Calculated properties

Compound; Symmetry; Functional; Electron effective mass m* [mₑ]
PbZnSeTe; No. 156; GLLB-SC; 0.39